Computed values

| formula | space group | system | theory | remark | magnetic moment [μB per atom] |
|---|---|---|---|---|---|
| tetragonal Zr$_5$RuCo$_4$ | P4/mmm, no. 123 | (110) surface, 4.5 Å thick film | HSE06 | - | 0.14 |
| MnSbSe2Br | Pnma | (010) surface, 7.9 Å film | r2SCAN | not the ground state | 1.00 |